trigonal AgLiSn2 [No. 164], external pressure of 2 GPa | GGA-PBE | volume: 22.0 Å³ per atom
fluorite-type CoSi2 [Fm-3m], -1.5% biaxial strain in the (111) plane | AM05 | density of states within about 0.2 eV of the Fermi level: 0.330 states/eV per atom | mean Fermi velocity: 7.636 10⁵ m/s
hexagonal GeSn [No. 186] | r²SCAN | energy relative to the Cm structure: -46.53 meV/atom
monoclinic Al2GaIn5S8 [No. 5] | optB88-vdW | computed band gap: 0.00 eV